When hexagonal Mg3Ir2CuIn3 (P-62m, #189) is calculated with DFT (r2SCAN), the energy of formation is -0.3 eV/atom.
We ran r2SCAN+U on cubic K2CdNiF6 (Fm-3m, #225) and found that its energy of formation is -2.7 eV/atom.
We ran r2SCAN+rVV10 on monoclinic Ba6AsS3Br2 (C2/m, #12) and found that its energy of formation is -2.2 eV/atom.
When triclinic RbCo(SeO4)2 (P-1, #2) is calculated with r2SCAN+U, the energy of formation is -1.1 eV/atom.